First-principles data

| crystal | system | theory | remark | result |
|---|---|---|---|---|
| a-SiO<sub>2</sub> with an OH site density of 4.1 sites/nm² | HfCl4 adsorbed on a full inhibitor layer of 1,2,4-triazole (bound by triazole + OH* → C2H2N3* + H2O; 3.4 per nm²), 1.45 nm² periodic slab, gas held at 10 Pa | transition-state theory on ωB97M-V//r²SCAN+rVV10 | not checked against measurements; one patch of a glass that a learned potential made; the slab has a lower form; with estimated vibrations | log10 of the equilibrium fractional coverage by the intact molecule, ignoring reactions (250 °C) 0.0 |
| a-HfO<sub>2</sub> with an OH site density of 6.7 sites/nm² | bis(ethylcyclopentadienyl)ruthenium adsorbed on a full inhibitor layer of butylphosphonic acid (bound by BuPO3H2 + OH* → PC4H10O3* + H2O; 3.3 per nm²), less one molecule per cell,, 1.19 nm² periodic slab, gas held at 10 Pa | transition-state theory on HSE06-D3(BJ)//r²SCAN+rVV10 | not checked against measurements; one patch of a glass that a learned potential made; with estimated vibrations | log10 of the equilibrium fractional coverage by the intact molecule, ignoring reactions (250 °C) -1.1 |
| a-Si<sub>3</sub>N<sub>4</sub> with an areal density of 4.3 per nm² for NH<sub>2</sub> and 4.3 per nm² for NH | bis(cyclopentadienyl)dimethylhafnium adsorbed on a full inhibitor layer of acetylacetone (enol) (bound by Hacac + NH2* → C5H7O2* + NH3; 3.4 per nm²), less one molecule per cell,, 1.16 nm² periodic slab, gas held at 10 Pa | transition-state theory on HSE06-D3(BJ)//r²SCAN+rVV10 | not checked against measurements; one patch of a glass that a learned potential made; the slab has a lower form; with estimated vibrations | log10 of the equilibrium fractional coverage by the intact molecule, ignoring reactions (250 °C) -7.1 |
| clean p(2×2)-reconstructed Si(100) surface with asymmetric dimers | SiH4 adsorbed, 1.18 nm² periodic slab, gas held at 10 Pa | transition-state theory on HSE06-D3(BJ)//r²SCAN+rVV10 | not checked against measurements | log10 of the equilibrium fractional coverage by the intact molecule, ignoring reactions (250 °C) -5.6 |
| a-Ta<sub>2</sub>O<sub>5</sub> with an OH site density of 4.7 sites/nm² | tricarbonyl(trimethylenemethane)ruthenium adsorbed on a full inhibitor layer of aniline (bound by aniline + OH* → C6H6N* + H2O; 3.9 per nm²), less one molecule per cell,, 1.27 nm² periodic slab, gas held at 10 Pa | transition-state theory on HSE06-D3(BJ)//r²SCAN+rVV10 | not checked against measurements; one patch of a glass that a learned potential made; the slab has a lower form; with estimated vibrations | log10 of the equilibrium fractional coverage by the intact molecule, ignoring reactions (250 °C) -8.2 |
| bare Ru(0001) surface | tetrakis(dimethylamido)hafnium adsorbed on a full inhibitor layer of methoxytrimethylsilane (bound by SiMe3(OMe) → SiC4H11O* + ½ H2; 2.5 per nm²), less one molecule per cell,, 1.57 nm² periodic slab, gas held at 10 Pa | transition-state theory on r²SCAN+rVV10 | not checked against measurements; with estimated vibrations | log10 of the equilibrium fractional coverage by the intact molecule, ignoring reactions (250 °C) -2.6 |
| bare W(110) | (cyclopentadienyl)tris(dimethylamido)hafnium adsorbed on a full inhibitor layer of C6H6 (bound by C6H6 → C6H5* + ½ H2; 2.7 per nm²), 1.48 nm² cell, gas at 10 Pa | transition-state theory on r²SCAN+rVV10 | not checked against measurements; with estimated vibrations | log10 of the equilibrium fractional coverage by the intact molecule, ignoring reactions (250 °C) -7.3 |
| bare Mo(110) | triethylaluminium adsorbed on a full inhibitor layer of aniline (bound by aniline → C6H6N* + ½ H2; 2.6 per nm²), less one molecule per cell,, 1.54 nm² cell, gas at 10 Pa | transition-state theory on rev-vdW-DF2//r²SCAN+rVV10 | not checked against measurements; with estimated vibrations | log10 of the equilibrium fractional coverage by the intact molecule, ignoring reactions (250 °C) 0.0 |
| amorphous Al<sub>2</sub>O<sub>3</sub> substrate (OH density 7.2/nm²) after the Ru(tmm)(CO)<sub>3</sub> precursor chemisorbs on O-H* without ligand loss to give O-Ru(CO)<sub>3</sub>(tmm·H)* | H2 adsorbed, 1.11 nm² periodic slab, gas held at 10 Pa | transition-state theory on r²SCAN+rVV10 | not checked against measurements; one patch of a glass that a learned potential made; the precursor's own reaction is doubtful; the slab has a lower form | log10 of the equilibrium fractional coverage by the intact molecule, ignoring reactions (250 °C) -7.6 |
| bare Pt(111) | Mo(CO)6 adsorbed, 1.07 nm² cell, gas at 10 Pa | transition-state theory on optB88-vdW//r²SCAN+rVV10 | not checked against measurements; a lower, reacted state exists; its electronic state is in doubt | log10 of the equilibrium fractional coverage by the intact molecule, ignoring reactions (250 °C) 0.0 |
| a-TiO<sub>2</sub> with an OH site density of 4.1 sites/nm² | tricarbonyl(trimethylenemethane)ruthenium adsorbed on a full inhibitor layer of (dimethylamino)trimethylsilane (bound by SiMe3(NMe2) + H* → SiC3H9* + C2H7N; 3.4 per nm²), less one molecule per cell,, 1.46 nm² periodic slab, gas held at 10 Pa | transition-state theory on ωB97M-V//r²SCAN+rVV10 | not checked against measurements; one patch of a glass that a learned potential made; with estimated vibrations | log10 of the equilibrium fractional coverage by the intact molecule, ignoring reactions (250 °C) -8.1 |
| bare TiN(100) | bis(ethylbenzene)molybdenum adsorbed on a full inhibitor layer of acetic acid (bound by AcOH → C2H3O2* + ½ H2; 5.6 per nm²), less one molecule per cell,, 1.78 nm² cell, gas at 10 Pa | transition-state theory on r²SCAN+rVV10 | not checked against measurements; with estimated vibrations | log10 of the equilibrium fractional coverage by the intact molecule, ignoring reactions (250 °C) -5.1 |
| Si<sub>0.5</sub>Ge<sub>0.5</sub>(100)-2×1 surface with one hydrogen atom bonded to each end of every dimer | PCl3 adsorbed, 1.22 nm² periodic slab, gas held at 10 Pa | transition-state theory on ωB97M-V//r²SCAN+rVV10 | not checked against measurements; one random arrangement of the alloy | log10 of the equilibrium fractional coverage by the intact molecule, ignoring reactions (250 °C) -8.7 |
| AlN(0001) with 3/4 ML NH<sub>2</sub> and 1/4 ML NH<sub>3</sub> on the top-layer Al atoms | dicarbonyl(methylcyclopentadienyl)(nitrosyl)molybdenum adsorbed, 1.00 nm² periodic slab, gas held at 10 Pa | transition-state theory on ωB97M-V//r²SCAN+rVV10 | not checked against measurements; the polar slab has an unscreened field | log10 of the equilibrium fractional coverage by the intact molecule, ignoring reactions (250 °C) -7.3 |
| bare Cu(111) surface | MoCl5 adsorbed on a full inhibitor layer of butylphosphonic acid (bound by BuPO3H2 → PC4H10O3* + ½ H2; 5.4 per nm²), less one molecule per cell,, 1.48 nm² periodic slab, gas held at 10 Pa | transition-state theory on r²SCAN+rVV10 | not checked against measurements; each molecule is taken to wait as the bound ion; the adsorbed precursor is ionized, so this holds only at about one per cell; the reference layer relaxed to a lower form; with estimated vibrations | log10 of the equilibrium fractional coverage by the intact molecule, ignoring reactions (400 °C) -3.2 |